Simulation summary

formula & space group & system & theory & remark & average DOS within approximately ±0.4 eV of the Fermi level [states/eV per atom] \\
\hline
Hf-Pd compound HfPd3 & Pm-3m & - & PBEsol & doubtful & 0.565 \\
Au-Ag-Al compound Au2Ag5Al & Pbam & neutral silver on the aluminum site (AgAl), 32-atom cell & HSE06 & - & 0.226 \\
Ta3Nb3As2P4 & Imm2 & neutral niobium on the tantalum site (NbTa) (next to 6 P), 48-atom cell & PBEsol & - & 0.213 \\
Y-Au-Zn compound Y3AuZn2 & P-3m1 & nickel on the gold site (NiAu), 1 in 6 & PBEsol & - & 0.803 \\